[vdW-DF-C09] YWN₃ (Ama2, orthorhombic), (010) surface, 21.7 Å slab: ionisation energy = 4.7 eV
[r²SCAN] Zr4IrPt3Ga2Al2 (Imm2): density = 10.71 g/cc, mean nearest-neighbour (NN) spacing = 2.669 Å, length of lattice vector a = 4.421 Å, lattice parameter b = 12.21 Å, c-axis lattice parameter = 7.678 Å, average bond length from Pt to its 11 closest atoms = 2.889 Å
[r²SCAN] ordered NbAs₀.₅P₀.₅ (Imm2, orthorhombic): E_f = -0.9 eV per atom
[N12] SrZnOTe (P6₃mc, hexagonal), (112̄0) surface, 6.2 Å slab (remark: doubtful: it includes the strain energy of another functional's geometry): specific surface energy = 0.4 J/m^2
[SOGGA] TiTaC₂ (R3̄m, rhombohedral): electronic DOS in a window of about ±0.4 eV centered on the Fermi energy = 0.284 states/eV per atom
[r²SCAN+D3(BJ)] Hf3TiSe8 (R-3m), sheet, 2 layers: cleaving energy = 0.3 J/m^2
[GGA-PBEsol] Cu₂In (Fd3̄m, cubic), Bᵢ (q = 0), supercell of 24 atoms: electronic DOS in a window of about ±0.4 eV centered on the Fermi energy = 0.224 states/eV per atom
[rVV10] WMo₂S₆ (Cm, monoclinic), two-dimensional structure, 4 layers thick (remark: doubtful): ionisation energy = 5.5 eV
[LDA] ordered In₀.₅Ga₀.₅As (P4̄m2, tetragonal), Ga_In (q = 0), 32-atom supercell, referenced to the pure elements (remark: doubtful: it includes the strain energy of another functional's geometry): formation energy E_f = -0.1 eV
[LDA] Ag2CuAlSe4 (I-4), neutral Ag vacancy (site 1 of 2), 32-atom cell, from the pure elements (remark: doubtful: it includes the strain energy of another functional's geometry): formation energy E_f = 1.4 eV
[SOGGA11] Ba₂Al₃GaO₈ (P3, trigonal): E_f = -2.5 eV per atom
[r²SCAN] Ta4GeSi (P4/mcc): length of lattice vector a = 6.190 Å, c-axis lattice parameter = 5.128 Å, density = 13.94 g/cc, mean nearest-neighbour (NN) spacing = 2.592 Å, minimum interatomic distance = 2.564 Å
[r²SCAN] Cu2MnGeS4 (Pmn21), neutral Ge-on-Mn antisite, 32-atom cell: mean radial displacement of the defect's first coordination shell (positive outward) = 0.147 Å, largest displacement of a host atom = 0.284 Å
[GGA-PBEsol] La₃InGe (Fmmm, orthorhombic), (110) surface, 11.6 Å slab: specific surface energy = 1.1 J/m^2
[HSE] Li₂RuSnO₆ (Pnn2, orthorhombic): total magnetic moment per atom = 0.2 μ_B/atom
[r²SCAN] In₅GaP₆ (P3m1, trigonal), V_In (q = 0) (site 3 of 5), supercell of 36 atoms: mean radial displacement of the defect's first coordination shell (positive outward) = -0.161 Å, largest displacement of a host atom = 0.243 Å
[r²SCAN] Mg3Lu4Co2 (P2/m): average bond length from Lu to its 2 closest atoms = 2.679 Å
[GGA-PBEsol] Fr₃CuAg₂Sb₂ (C2/m, monoclinic): bulk modulus K = 18 GPa
[r²SCAN+D3(BJ)] Mg₆ZrO₈ (Fm3̄m, cubic), P_O (5-fold site), substitution level 1/32: energy of substitution = 7.4 eV
[BEEF-vdW] MgLa₂HfO₆ (R3̄, rhombohedral), (112̄0) surface, 5.7 Å slab: electron affinity (EA) = 2.5 eV
[r²SCAN] HfTa₂V₃C₆ (P4mm, tetragonal), Vac_Ta (q = 0) (site 1 of 2), supercell of 48 atoms: mean radial displacement of the defect's first coordination shell (positive outward) = 0.006 Å, largest displacement of a host atom = 0.174 Å
[HSE] RbInAs (C2/m, monoclinic), Pb_In, substitution level 1/12 (remark: doubtful: it includes the strain energy of another functional's geometry): energy of substitution = 1.0 eV
[HSE] RuFeIr₄ (Pmmm, orthorhombic), V_Ir (q = 0) (next to 1 Fe, 7 Ir and 4 Ru), 36-atom supercell, referenced to the pure elements (remark: doubtful: it includes the strain energy of another functional's geometry): formation energy E_f = 2.4 eV
[LAK] 4H-NbSe₂, Te_Se (site 1 of 4), with 4.17% tellurium: electronic DOS in a window of about ±0.4 eV centered on the Fermi energy = 0.716 states/eV per atom
[GGA-PBEsol] Ba4Sb3 (I-43d), neutral Sb interstitial, 28-atom cell: electronic DOS in a window of about ±0.4 eV centered on the Fermi energy = 0.529 states/eV per atom
[r²SCAN] Ca₂OsInO₆ (P2₁/c, monoclinic), V_O (q = 0) (next to 1 Os), supercell of 40 atoms (remark: not the ground state): calculated largest eigenvalue gap in the neighborhood of the Fermi level = 0.891 eV, calculated electronic gap between occupied and empty levels = 0.891 eV
[MACE-MPA-0 (machine-learned potential)] InGa₂PAs₂ (P3m1, trigonal), Gaᵢ (q = 0), 36-atom supercell, referenced to the pure elements: formation energy E_f = 1.6 eV
[r²SCAN] InGaSe3 (Cc), (010) surface, 6.0 Å film: ionisation energy = 6.1 eV
[HSE] UB₂C (Pmma, orthorhombic), (001) surface, 12.2 Å slab: WF = 4.5 eV
[GGA-PBEsol] Ga₃Al₅N₇P (P3m1, trigonal), Sn_Al (site 1 of 5), substitution level 1/15 (remark: doubtful: the moment doesn't fit the electron count, so bands are partly filled on this k-mesh): calculated electronic gap between occupied and empty levels = 0.000 eV
[GGA-PBEsol] Y₄InS₃ (I4/mmm, tetragonal): E_f = -1.7 eV per atom
[MACE-MPA-0 (machine-learned potential)] Cr₄Ru (I4/m, tetragonal): lowest optical phonon frequency at Γ (imaginary shown as negative) = 130.4 cm⁻¹